Simulation summary

At the PBEsol level, hexagonal Li3P (P63/mmc) (+1.5% biaxial strain in the (11-20) plane, other dimensions held) shows an average nearest-neighbor distance of 2.484 Å, a shortest P–neighbor distance in the first coordination shell of 2.438 Å and a distance from phosphorus to the furthest atom in its first coordination sphere of 2.784 Å.
According to PBEsol, InAl2As3 (Imm2) (on the lattice of GaAl2As3) has an average nearest-neighbor distance of 2.426 Å and a mean bond length between the In site and its 4 nearest neighbours of 2.567 Å.
According to PBEsol, PtGe (P63/mmc) (on the lattice of PtSn) has an average nearest-neighbor distance of 2.731 Å and a mean bond length between the Ge site and its 6 nearest neighbours of 2.742 Å.
According to PBEsol, MgSe2 (Pa-3) (on the lattice of MgTe2) has an average nearest-neighbor distance of 2.611 Å and a mean bond length between the Se site and its 4 nearest neighbours of 2.835 Å.
According to PBEsol, Sc3InB (Pm-3m) (on the lattice of Sc3InN) has an average nearest-neighbor distance of 2.391 Å and a mean bond length between the B site and its 6 nearest neighbours of 2.208 Å.
According to PBEsol, zinc-blende ZnSe (F-43m) (-2.4% uniaxial strain along [001], other dimensions held) has an average nearest-neighbor distance of 2.418 Å, a shortest Zn–neighbor distance in the first coordination shell of 2.418 Å and a distance from zinc to the furthest atom in its first coordination sphere of 2.418 Å.
According to PBEsol, Nb3Os (Pm-3n) (on the lattice of Mo3Os) has an average nearest-neighbor distance of 2.544 Å and a mean bond length between the Nb site and its 14 nearest neighbours of 2.872 Å.
According to PBEsol, AlP (F-43m) (on the lattice of AlAs) has an average nearest-neighbor distance of 2.460 Å and a mean bond length between the P site and its 4 nearest neighbours of 2.460 Å.
According to r2SCAN, TiTaNb2N4 (P4mm) (on the lattice of HfTaNb2N4) has an average nearest-neighbor distance of 2.206 Å and a mean bond length between the Ti site and its 6 nearest neighbours of 2.209 Å.
At the PBEsol level, InAlP2 (P-4m2) (on the lattice of GaAlP2) shows an average nearest-neighbor distance of 2.343 Å and a mean bond length between the In site and its 4 nearest neighbours of 2.431 Å.
According to PBEsol, NaZnGe (P4/nmm) (on the lattice of NaAlGe) has an average nearest-neighbor distance of 2.768 Å and a mean bond length between the Zn site and its 8 nearest neighbours of 2.766 Å.
According to PBEsol, TaVN2 (P-6m2) (on the lattice of TaNbN2) has an average nearest-neighbor distance of 2.196 Å and a mean bond length between the V site and its 6 nearest neighbours of 2.175 Å.